Simulation summary

crystal, space group, theory, remark, result
trigonal CsVMoCl6, P3m1, r2SCAN+U+rVV10, -, maximum magnetic moment on an individual atom 2.41 Bohr magnetons; μ0M 0.00 T; min(E_non-FM) − EFM -154 meV per magnetic atom
orthorhombic NaTi2VO6, Cmcm, r2SCAN+rVV10, -, maximum magnetic moment on an individual atom 1.39 Bohr magnetons; μ0M 0.00 T; min(E_non-FM) − EFM -25 meV per magnetic atom
hexagonal Rb3FeS3, P-62m, DFT-PBE, -, maximum magnetic moment on an individual atom 2.95 Bohr magnetons; μ0M 0.20 T; absolute DOS spin polarization at EF 65 %; min(E_non-FM) − EFM 11 meV per magnetic atom
Li10Ag2O7, I-4m2, DFT-r2SCAN, -, maximum magnetic moment on an individual atom 0.20 Bohr magnetons; μ0M 0.00 T; absolute DOS spin polarization at EF 0.0 %; min(E_non-FM) − EFM -19 meV per magnetic atom
monoclinic La2MnCrO6, P21/c, DFT-PBE, -, maximum magnetic moment on an individual atom 3.02 Bohr magnetons; μ0M 0.10 T; absolute DOS spin polarization at EF 100 %; min(E_non-FM) − EFM -39 meV per magnetic atom
SrPaCu10, R3m, DFT-r2SCAN, the magnetic order is undecided, maximum magnetic moment on an individual atom 0.11 Bohr magnetons; μ0M 0.01 T; absolute DOS spin polarization at EF 0.0 %; min(E_non-FM) − EFM 1 meV per magnetic atom
BiCrCl6, P-31c, r2SCAN+rVV10, -, maximum magnetic moment on an individual atom 2.69 Bohr magnetons; μ0M 0.00 T; min(E_non-FM) − EFM -1 meV per magnetic atom
trigonal Ce3Ni6Al14Ge6, P-3m1, DFT-r2SCAN, the magnetic order is undecided, maximum magnetic moment on an individual atom 1.02 Bohr magnetons; μ0M 0.02 T; absolute DOS spin polarization at EF 30 %; min(E_non-FM) − EFM -1 meV per magnetic atom
NaGdHg2O4, C2/c, DFT-r2SCAN, -, maximum magnetic moment on an individual atom 6.84 Bohr magnetons; μ0M 0.00 T; min(E_non-FM) − EFM -2 meV per magnetic atom
Ba2Fe4Cr2O11, C2, r2SCAN+U, -, maximum magnetic moment on an individual atom 3.69 Bohr magnetons; μ0M 0.00 T; min(E_non-FM) − EFM -221 meV per magnetic atom
hexagonal TaFeB, P-62m, DFT-r2SCAN, the magnetic order is undecided, maximum magnetic moment on an individual atom 1.56 Bohr magnetons; μ0M 0.00 T; absolute DOS spin polarization at EF 0.0 %; min(E_non-FM) − EFM -107.8 meV per magnetic atom
cubic Ba2EuMoO6, Fm-3m, DFT-r2SCAN, -, maximum magnetic moment on an individual atom 6.27 Bohr magnetons; μ0M 0.53 T; absolute DOS spin polarization at EF 100 %; min(E_non-FM) − EFM 30 meV per magnetic atom